Calculated properties

- clean β-Mo2N (001) surface, ordered monolayer of the carboxylic acid C19H38O2 (R-COOH → RCOO* + ½ H2, R = octadecyl), 5.54 molecules per square nanometre, with 1 in the computational cell: optB88-vdW on rev-vdW-DF2 geometries (remark: not checked against measurements; r2SCAN+rVV10's magnetism here may be an artefact; the uncoated surface has a lower, rebuilt form) energy change per molecule on reaction of the gas with the uncoated surface (negative if energy is released) -4.56 eV
- bare tetragonal SrTiO3(001), TiO2-ended, ordered monolayer of the carboxylic acid C19H38O2 (R-COOH → RCOO* + H*, R = octadecyl, H* on a surface anion), 3.3 molecules per square nanometre, with 1 in the computational cell: optB88-vdW on rev-vdW-DF2 geometries (remark: not checked against measurements) energy change per molecule on reaction of the gas with the uncoated surface (negative if energy is released) -4.37 eV
- bare rutile SnO2(110), ordered monolayer of the carboxylic acid C7HF5O2 (R-COOH → RCOO* + H*, R = pentafluorophenyl, H* on a surface anion), 1.86 molecules per square nanometre, with 2 in the computational cell: rev-vdW-DF2 (remark: not checked against measurements; sensitive to the slab's thickness) energy change per molecule on reaction of the gas with the uncoated surface (negative if energy is released) -2.82 eV, area-normalized reaction energy with respect to the uncoated substrate and the vapor (negative values favorable) -5.3 eV/nm²
- unpassivated (10-10) face of wurtzite ZnO, ordered monolayer of the amine C4H11N (R-NH2 → RNH2*, R = butyl), 2.98 molecules per square nanometre, with 1 in the computational cell: r2SCAN+rVV10 on rev-vdW-DF2 geometries (remark: not checked against measurements) energy change per molecule on reaction of the gas with the uncoated surface (negative if energy is released) -1.97 eV
- clean Rh(111) single-crystal surface, ordered monolayer of the amine C18H39N (R-NH2 → RNH2*, R = octadecyl), 5.36 molecules per square nanometre, with 1 in the computational cell: r2SCAN+rVV10 on rev-vdW-DF2 geometries (remark: not checked against measurements) energy change per molecule on reaction of the gas with the uncoated surface (negative if energy is released) -2.46 eV, work function of the bare surface 5.25 eV
- clean W(110) single-crystal surface, ordered monolayer of the carboxylic acid C11H5F17O2 (R-COOH → RCOO* + ½ H2, R = 1H,1H,2H,2H-perfluorodecyl), 2.36 molecules per square nanometre, with 1 in the computational cell: BEEF-vdW on rev-vdW-DF2 geometries (remark: not checked against measurements; a carboxylate has bent over, and binds through its carbon too) energy change per molecule on reaction of the gas with the uncoated surface (negative if energy is released) -2.45 eV
- clean Nb(110) single-crystal surface, ordered monolayer of the thiol C8H18S (R-SH → RS* + ½ H2, R = octyl), 3.72 molecules per square nanometre, with 2 in the computational cell: optB88-vdW on rev-vdW-DF2 geometries (remark: not checked against measurements) energy change per molecule on reaction of the gas with the uncoated surface (negative if energy is released) -3.51 eV
- clean Ta(110) single-crystal surface, ordered monolayer of C6H6O (R-OH → RO* + ½ H2, R = phenyl), 3.72 molecules per square nanometre, with 2 in the computational cell: rev-vdW-DF2 (remark: not checked against measurements; a ring has leant over, and binds through its carbons) energy change per molecule on reaction of the gas with the uncoated surface (negative if energy is released) -2.86 eV, area-normalized reaction energy with respect to the uncoated substrate and the vapor (negative values favorable) -10.6 eV/nm²